First-principles data

orthorhombic Ru₃Ni in Immm, #71 by PBE → average DOS within approximately ±0.2 eV of the Fermi level 1.122 states/eV per atom, average band velocity magnitude at EF 3.435 10⁵ m/s
GeSiCSn in Pm, -0.5% biaxial strain in the (010) plane by LAK → average DOS within approximately ±0.2 eV of the Fermi level 0.280 states/eV per atom
cubic NbTi in Pm-3m, #221 by rSCAN → average DOS within approximately ±0.2 eV of the Fermi level 1.955 states/eV per atom, average band velocity magnitude at EF 3.923 10⁵ m/s
orthorhombic GaB₃N₃Sb in Pmm2, #25 by revPBE+D3(BJ) → average DOS within approximately ±0.2 eV of the Fermi level 0.166 states/eV per atom
Zn3In in Pm-3m by LDA → average DOS within approximately ±0.2 eV of the Fermi level 0.275 states/eV per atom, average band velocity magnitude at EF 15.92 10⁵ m/s
tetragonal RuO₂ in P4₂/mnm, #136, -1.2% biaxial strain in the (001) plane by PBE → average DOS within approximately ±0.2 eV of the Fermi level 0.543 states/eV per atom
orthorhombic TaRuNiCo in Pmmm, #47 by r2SCAN → average DOS within approximately ±0.2 eV of the Fermi level 0.590 states/eV per atom, average band velocity magnitude at EF 4.060 10⁵ m/s, spin polarisation of the electronic states near the Fermi level -38.22 %, largest local spin magnetic moment μ_spin 1.266 μB
monoclinic SiSI₂ in C2/m, #12, +1.5% uniaxial strain along [010] by PBE → average DOS within approximately ±0.2 eV of the Fermi level 0.479 states/eV per atom
RbNbF3 in Pm-3m by PBE → average DOS within approximately ±0.2 eV of the Fermi level 1.247 states/eV per atom
tetragonal HfMoS₅ in I4mm, #107, on the lattice of VMoS5 by PBE → average DOS within approximately ±0.2 eV of the Fermi level 0.479 states/eV per atom
orthorhombic Pb₂TiRuO₆ in Pmm2, #25, +0.8% biaxial strain in the (001) plane by r2SCAN (remark: doubtful: the k-mesh, or the interpolation on it, may be too coarse) → average DOS within approximately ±0.2 eV of the Fermi level 0.133 states/eV per atom, spin polarisation of the electronic states near the Fermi level -77.52 %
InAuNiSn in P3m1 by PBEsol → average DOS within approximately ±0.2 eV of the Fermi level 0.531 states/eV per atom, average band velocity magnitude at EF 7.310 10⁵ m/s
monoclinic Se in C2/m, #12 by PBEsol+D3(BJ) (remark: doubtful) → average DOS within approximately ±0.2 eV of the Fermi level 0.172 states/eV per atom, average band velocity magnitude at EF 6.470 10⁵ m/s
trigonal ZrTi₂N₃ in P-3m1, #164, +3% biaxial strain in the (10-10) plane, other dimensions held by PBEsol → average DOS within approximately ±0.2 eV of the Fermi level 0.398 states/eV per atom, E_strained − E_unstrained 35.47 meV per atom, average in-plane normal stress (+ tensile, − compressive) 17.65 GPa
TiSnS₂Se₂, freestanding sheet by rev-vdW-DF2 → average DOS within approximately ±0.2 eV of the Fermi level 0.234 states/eV per atom
orthorhombic HfTiW₂Mo₂ in Imm2, #44, on the lattice of HfZrW2Mo2 by PBEsol → average DOS within approximately ±0.2 eV of the Fermi level 0.501 states/eV per atom